DFT results

the aqueous reaction CH3C(O)OOH + GeH2F(SiH3) → CH3COOH + GeHF(OH)(SiH3), undissociated molecules at 1 mol/L in pure water, no explicit solvent; DLPNO-CCSD(T)/CBS//B3LYP-D4 plus ωB97M-V/SMD solvation (remark: checked against only a few measurements); Gibbs energy of reaction at 25 °C -388.6 kJ/mol
reaction of CH₃C(O)OOH with SiH(OH)₂(SiH₃) in water to give CH₃COOH and Si(OH)₃(SiH₃), solutes in molecular (undissociated) form, 1 M in pure water, implicit solvation only; DLPNO-CCSD(T)/CBS//B3LYP-D4 plus ωB97M-V/SMD solvation (remark: checked against only a few measurements); Gibbs energy of reaction at 25 °C -460.6 kJ/mol